DFT results

PET-MAD-S 1.6 (machine-learned potential) gives a (11-20)-oriented K4NaAt5 surface [R-3m] (film thickness 7.5 Å) a specific surface energy of 0.18 J m-2.
optB86b-vdW gives a (001)-oriented MgRuO4 surface [P2/c] (film thickness 12.6 Å) (remark: doubtful: it includes the strain energy of another functional's geometry) a specific surface energy of 1.35 J m-2.
DFT (LDA) predicts that a (110)-oriented RbK2H2F surface [I4/mmm] (film thickness 8.4 Å) (remark: doubtful: it includes the strain energy of another functional's geometry) has a specific surface energy of 0.25 J m-2.
DFT-r2SCAN predicts that a (11-20)-oriented CoPdSi4 surface [R-3m] (film thickness 7.7 Å) has a specific surface energy of 1.40 J m-2.